Calculated properties

Task: estimate the DFT (PBEsol) result for the band of the symmetric Si-O stretch of O bonded to C and Si (mixed with the skeletal bend at Si bonded to C and three O; the higher in wavenumber of 2 such; one mode per cell) at the reacting site after the step O-H* + SiPh(OMe)3 → O-SiPh(OMe)2* + MeOH on Q³ α-cristobalite SiO2(101) surface (4.9 SiOH nm⁻²) (1.6 nm² supercell) (remark: the product may have lower forms).
Answer: average bond length for the stretching mode 1.656 Å

Task: estimate the DFT (PBEsol) result for Pca2₁ Hf0.5Zr0.5O2 with 6.25% Sn on the cation sites ((111) film, 0% biaxial strain, Hf15Zr15Sn2O64 SQS cell, single domain, axis 1 = long axis, axis 3 ∥ P (fluorite reference)) (remark: not checked against measurements).
Answer: stiffness tensor element c44 86 GPa, stiffness tensor element c55 82 GPa and stiffness tensor element c66 124 GPa

Task: estimate the transition-state theory on optB88-vdW//r²SCAN+rVV10 result for MoCl5 adsorbed on a full inhibitor layer of butylphosphonic acid (bound by BuPO3H2 → PC4H10O3* + ½ H2; 5.6 per nm²) on pristine (100) surface of TiN (1.78 nm² supercell, gas pressure 10 Pa) (remark: not checked against measurements; the adsorbed precursor is ionized, so this holds only at about one per cell; with estimated vibrations).
Answer: log10(θ) at adsorption-desorption equilibrium for the intact molecule, 400 °C, reactions ignored -4.8

Task: estimate the B2GP-PLYP-D3(BJ)//ωB97X-D3(BJ) result for the gas-phase dissociation SiH2(NH2) → SiH(NH2) + H (remark: not checked against measurements).
Answer: bond dissociation energy (BDE) at 0 K 2.17 eV

Task: estimate the harmonic transition-state theory on r²SCAN+rVV10//rev-vdW-DF2 result for decomposition of surface-bound CH3C to CH3* and a carbon adatom on Si-terminated C54 TiSi2 (111) (remark: the same calculation in rev-vdW-DF2 missed its lab check on barriers; the surface itself rearranges).
Answer: log10 of the reverse rate coefficient in s⁻¹ per surface site at 300 °C, for unit coverages of the reacting species 0.7

Task: estimate the r2SCAN meta-GGA result for H trapped at a vacancy in Os [P63/mmc] (H next to 3 Os).
Answer: binding energy E_b between the vacancy and the H interstitial (zero-point vibrations omitted, positive if binding is favourable) 0.95 eV and vacancy trapping energy of interstitial hydrogen with zero-point correction (positive when trapping is favorable) 0.94 eV

Q: What does ωB97M-V//r²SCAN+rVV10 give for the reaction O-H* + Hf(NMe2)4 → O-Hf(NMe2)3* + HNMe2 (Hf(NMe2)4 = tetrakis(dimethylamido)hafnium) at a full inhibitor layer of aniline (bound by aniline + OH* → C6H6N* + H2O; 3.9 per nm²), less one molecule per cell, on non-crystalline Ta2O5 with 4.7 surface OH groups per square nanometer (1.27 nm² surface unit cell) (remark: not checked against measurements; from a constrained structure, not a true saddle; one patch of a glass that a learned potential made; the slab has a lower form; the top may be a constrained point on the way into the layer)?
A: The TS energy relative to separated reactants is -0.87 eV.

Q: What does PBE0-D3(BJ) on r²SCAN+rVV10 geometries give for the reaction Si-C + HCl → Si-Cl + H-C of one molecule with one Si-C bond in hydrogenated amorphous silicon carbonitride (SiCN:H) with 39% H (modelled as Si36N22C28H54) (at one 1.89 Å bond picked for a low transition state and for a low product, with the attacked Si bonded to 1 H, 1 N and 2 C, and the leaving C to 1 H and 3 Si at angles of 90°, 110° and 146° to the bond) (remark: the glass is a bond-switching model)?
A: The calculated supercell bandgap at the Γ point prior to insertion of the molecule is 5.49 eV, the calculated cell bandgap at the Γ point with the molecule adjacent, prior to reaction is 5.57 eV and the calculated product-state energy gap of the cell at the Gamma point is 5.61 eV.

Q: What does transition-state theory on ωB97M-V//r²SCAN+rVV10 give for the reaction [C5H7O2]* + Hf(OtBu)4 → OtBu* + [C5H7O2]Hf(OtBu)3 (Hf(OtBu)4 = tetrakis(tert-butoxo)hafnium) at a full inhibitor layer of acetylacetone (enol) (bound by Hacac + NH2* → C5H7O2* + NH3; 3.4 per nm²) on amorphous Si3N4 with 4.3 NH2 and 4.3 NH per nm² (1.16 nm² cell, gas at 10 Pa) (remark: not checked against measurements; from a constrained structure, not a true saddle; its edge-sharing tetrahedra may be unusually reactive; one patch of a glass that a learned potential made; the slab has a lower form; with estimated vibrations)?
A: The log10 of the reactive sticking probability at 250 °C is -67.3.

Task: estimate the r2SCAN meta-GGA result for the (Sn_Ga + V_O) complex in ZnGaInO4 [P2/m] (cation-ordered cell, O site with 2 Ga + 2 Zn neighbours and average bond length 1.99 Å, M = 1 μB at charge +2, M = 0 μB at charge +1) (remark: one charge is never the lowest (negative U); the pair isn't bound at some charges; such values missed their lab check).
Answer: accepting-mode phonon energy ħΩ for charge state +2, along the +2/+1 configuration coordinate 18 meV, E(q = +1, R_eq of q = +2) − E(q = +1, R_eq of q = +1) 0.91 eV, HR factor, q = +1, starting at the q = +2 geometry 34, accepting-mode phonon energy ħΩ for charge state +1, along the +2/+1 configuration coordinate 21 meV and 0 K emission peak width (FWHM) for capture of a CBM electron by the +2 charge state 0.41 eV

Task: estimate the r2SCAN meta-GGA result for Ga-site Fe at a c-type TSD in GaN [P63mc] (b = [0001], line direction [0001], lowest-energy core found, one defect every 10.4 Å along the line) (remark: not checked against measurements; an electronic state is unsure).
Answer: core-site defect level (+1/0) above bulk E_v 1.35 eV, core-site defect level (0/-1) above bulk E_v 1.94 eV and Fermi level above the bulk VBM at which the defect in the bulk changes between charge states +1 and 0 0.01 eV

Q: What does HSE06 hybrid DFT give for Mn_i in α-GeTe [R3m] (μ_i = μ_i(pure element) for every species) (remark: a lower state may be missing; a hybrid suits this metal reservoir poorly; not checked against measurements)?
A: The energy of defect formation with the Fermi level at the gap centre is 0.36 eV, the equilibrium charge state for a mid-gap Fermi level is 2 e, the ΔE_f(q = +2) with the Fermi energy at the VBM is -0.37 eV and the ΔE_f(q = +1) with the Fermi energy at the VBM is 0.11 eV.

Task: estimate the PBE0-D3(BJ) result for the gas-phase reaction InCpMe2 → InCpMe + Me.
Answer: In-C internuclear distance to the outgoing ligand in the undissociated reactant 2.157 Å, total bond order to the leaving ligand (Wiberg-Mayer analysis) 0.85, relaxed stretching force constant of the bond being broken 187 N/m, sum of Bader atomic charges over the leaving ligand in the reactant -0.38 e and vertical electronic dissociation energy (unrelaxed fragments) 294 kJ/mol

Task: estimate the r2SCAN meta-GGA result for charge-compensated W-doped polar orthorhombic HfO2 (Pca2_1) with W on 6.25% and vacancies on 3.12% of the cation sites (fully relaxed, single Hf29W2O64 SQS).
Answer: mean strain-clamped static permittivity, electronic plus ionic 24.0, static dielectric constant for E ∥ a (long axis), clamped cell 20.8, static dielectric tensor component ε_22 at constant strain 24.4 and polar-axis (c) static dielectric constant, strain-clamped 26.9

Task: estimate the ωB97M-V/SMD//B3LYP-D4 result for the aqueous cleavage of the Si-O bond of SiF3-OSi(OH)3 (a cluster model of SiO2) by water (helped by NH3) (3 further explicit waters, etchant at 1 mol/L, associative path) (remark: this method missed its lab check).
Answer: largest free energy barrier at 25 °C measured from the reactants or any preceding minimum 64.8 kJ/mol and log10 of the Eyring rate constant per bond (s⁻¹) at 25 °C and 1 M etchant 1.4

Q: What does HSE06 on r²SCAN geometries give for an O atom (bonded to 1 In and 3 Zn; 3.94 Å from the defect) at an O vacancy (charge +2; the missing O was bonded to 1 In, 1 Ga and 2 Zn; nearest metals Zn at 2.3 Å, In at 2.7 Å, Zn at 2.7 Å, Ga at 2.9 Å and Ga at 3.3 Å) in a-In–Ga–Zn–O with cation ratio In:Ga:Zn = 3:1:2 (remark: such values missed their lab check; a learned potential made the glass)?
A: The ¹⁷O quadrupole coupling C_Q (eQV_zz/h) is 2.19 MHz.

Task: estimate the one-shot HSE06 on r²SCAN+rVV10 orbitals and geometries result for a free-standing (111) slab of monoclinic (P21/c) Hf0.5Zr0.5O2 with 5 cation layers (layered Hf/Zr ordering, 4 adsorbed HF per face, 49 Å² surface cell) (remark: not checked against measurements; sensitive to the arrangement of H; the k-mesh can miss a band edge).
Answer: depth of the bulk conduction band minimum below the higher of the two surface vacuum levels 2.85 eV and electron affinity (EA) based on the bulk conduction band edge, on the side where the vacuum level is lower 2.79 eV

Task: estimate the r²SCAN+rVV10 result for the etch step (*Ge)(*GeH)(*Si)Si(OH) + HF(g) + H2O(g) → (*Ge)(*GeH)SiF(OH) + *SiH + H2O(g) (HF breaking the Si-Si back bond, with H2O as the proton's relay) on Si0.5Ge0.5(100), with OH on each dimer's Si and H on its Ge, on alternate sides of the row (at the Si that starts bonded to O at 1.66, Si at 2.36, Ge at 2.40 and Ge at 2.47 Å, whose 2.36 Å bond breaks, 1.22 nm² cell) (remark: one random arrangement of the alloy; other bonds change too).
Answer: newly formed Si–F bond distance in the product state 1.61 Å and newly formed Si–H bond distance in the product state 1.49 Å

Q: What does CCSD(T)//PBE0-D3(BJ) give for gaseous BH3 (10 Pa mixed with 100 Pa of N2) (remark: not checked against measurements)?
A: The log₁₀ of the equilibrium monomer fraction on a formula-unit basis at 100 °C is -5.8, the log₁₀ of the equilibrium monomer fraction on a formula-unit basis at 200 °C is -3.4, the log₁₀ of the equilibrium monomer fraction on a formula-unit basis at 300 °C is -1.8 and the log₁₀ of the equilibrium monomer fraction on a formula-unit basis at 400 °C is -0.7.

Q: What does r²SCAN ΔSCF on r²SCAN+rVV10 geometries give for a C atom (in CH3In; bonded to 3 H and In) of reacted InMe3 (split into CH3In (on Ir) and 2 × CH3 (on Ir)) on bare Ir(111) (coverage 0.98 per nm²) (remark: its lab check passed, but had no case like this; other products may be lower; a charge-transfer final state, so the main line may lie higher)?
A: The C 1s core-level binding energy relative to E_F (calibrated against one experimental peak) is 283.63 eV.

Task: estimate the B2GP-PLYP-D3(BJ)//ωB97X-D3(BJ) result for the gas-phase dissociative electron attachment e⁻ + Al(OEt) → Al⁻ + OEt (remark: not checked against measurements; a structure keeps a stray imaginary mode).
Answer: E_th (thermochemical, 0 K) 4.73 eV

Q: What does HSE06 hybrid DFT give for O vacancy with added H near the amorphous HfO2/amorphous InGaZnO4 interface (5.7 angstroms inside the HfO2 (amorphous) from interface 1) (remark: one site in one model; this method missed its lab check)?
A: The isotropic part of the 1H hyperfine tensor at the atom with the largest spin, charge state +2 is 764.9 MHz.

Q: What does HISS give for Ta_i in 4H-SiC [P63mc] (overall spin moment 0 μB when the defect charge is +1, 1 μB when it is 0) (remark: a lower electronic state was found; such values missed their lab check)?
A: The classical (Franck-Condon) emission energy for radiative electron capture at charge +1 is 0.44 eV, the vertical photoionization energy for electron emission from charge state 0 is 1.49 eV, the E_em^vert (h⁺ capture, initial q = 0) is 2.19 eV and the Franck-Condon photoionization energy for hole release from charge +1 is 3.24 eV.

Task: estimate the ωB97M-V//PBE0-D3(BJ) result for the gas-phase reaction BBr3(NHMe2) → BBr3 + HNMe2 (remark: this method missed its lab check).
Answer: bond-breaking enthalpy at 298 K 145.3 kJ/mol, Gibbs free energy of reaction at 298 K and 1 bar 93 kJ/mol, Gibbs free energy of reaction at 500 K and 1 bar 56 kJ/mol and Gibbs free energy of reaction at 700 K and 1 bar 21 kJ/mol

Q: What does scalar-relativistic r²SCAN give for an isolated pair of neutral He and Mo atoms (lowest electronic state found, spin-unrestricted)?
A: The N_α − N_β at R = 0.07 Å is 4, the N_α − N_β at R = 0.1 Å is 4, the N_α − N_β at R = 0.125 Å is 4, the N_α − N_β at R = 0.15 Å is 4, the N_α − N_β at R = 0.2 Å is 4 and the N_α − N_β at R = 0.25 Å is 4.

Task: estimate the DFT (PBEsol) result for NiNbB2 [Pnma] (geometry optimized at the r²SCAN level, axis convention b < a < c).
Answer: ballistic conductance per unit area across the (111) plane 0.355 ×10¹⁵ S/m²

Task: estimate the scalar-relativistic CCSD(T) result for an isolated pair of neutral Mo and Sb atoms (lowest electronic state found, head-on collision, by centre-of-mass energy) (remark: not checked against measurements).
Answer: r_min at 1 eV 2.028 Å, r_min at 3 eV 1.934 Å, r_min at 100 eV 1.225 Å, r_min at 300 eV 0.954 Å, r_min at 1000 eV 0.705 Å and r_min at 3000 eV 0.504 Å

Q: What does r²SCAN + harmonic transition-state theory give for an O vacancy near the interface of amorphous Al2O3 on cubic bixbyite In2O3(001) (1.9 Å into the amorphous Al2O3 from interface 1, total charge +1, reaction: H in the O vacancy → the vacancy + H on a nearby anion) (remark: one path at one site in one model; only H's modes are counted; no tunnelling; not checked against measurements)?
A: The forward-rate isotope ratio, H over D, at T = 125 °C is 1.7, the forward-rate isotope ratio, H over D, at T = 400 °C is 1.5, the H/D KIE for the reverse step at 125 °C is 3.4 and the H/D KIE for the reverse step at 400 °C is 2.2.

Task: estimate the r2SCAN meta-GGA result for Ni_In in bixbyite In2O3 (lowest-energy configuration for each charge state) (remark: the supercell may bias an open shell's anisotropy; not checked against measurements).
Answer: biaxial strain coefficient of the defect formation energy ((001) plane, tensile positive), lowest value over all orientations, charge state 0 73 meV/%, largest (most positive or least negative) strain derivative of the formation energy among defect orientations, (001) biaxial tension, q = 0 119 meV/%, lowest slope of formation energy vs. tensile strain among defect orientations, uniaxial stress along [110], charge 0 7 meV/% and rate of change of the formation energy with uniaxial-stress tensile strain along [110], q = 0, highest value over orientations 72 meV/%

Q: What does r2SCAN meta-GGA give for B_N in h-BN [P63/mmc] (experimental lattice constants, q = 0) (remark: such values missed their lab check, which had only other elements)?
A: The initial-state ΔBE(B 1s) vs. defect-free crystal (single atom at r = 0.0 Å from defect center) is -3.38 eV, the initial-state B 1s core-level shift (CLS) in binding energy vs. pristine bulk, mean over 3 atoms 1.6 Å from the defect centre is -1.56 eV, the initial-state B 1s core-level shift (CLS) in binding energy vs. pristine bulk, mean over 3 atoms 2.9 Å from the defect centre is 0.15 eV, the initial-state ΔBE(B 1s) vs. defect-free crystal (single atom at r = 3.0 Å from defect center) is 0.13 eV and the initial-state B 1s core-level shift (CLS) in binding energy vs. pristine bulk, mean over 4 atoms 3.9 Å from the defect centre is -0.20 eV.

Task: estimate the ωB97M-V//ωB97X-D3(BJ) result for the gas-phase dissociative ionization e⁻ + ZnMe(CH2tBu) → ZnMe + CH2tBu⁺ (rearranged) + 2 e⁻ (remark: not checked against measurements).
Answer: E_th (thermochemical, 0 K) 9.40 eV

Q: What does DD-PBE0 on r²SCAN geometries give for interstitially incorporated Cu in amorphous Al2SiO5 (ensemble mean over amorphous models, lowest-energy site in each) (remark: not checked against measurements; a learned potential made the glass)?
A: The double donor level (1+/2+) above E_v is 3.02 eV and the transition level (1-/1+) above E_v is 5.73 eV.